[PBE0-D3(BJ)/SMD//B3LYP-D4 with no outer waters] formation of [MoO₂(C₆H₅O₂)₂] from [MoO₂(C₆H₅O₂)(OH)(H₂O)] and C₆H₆O₂ in aqueous solution with release of 2 H₂O, ligand, in any protonation state: catecholate (remark: not checked against measurements, and ωB97M-V/SMD's mean absolute error on binding constants is 8.1 log units): log K at 25 °C = 0.8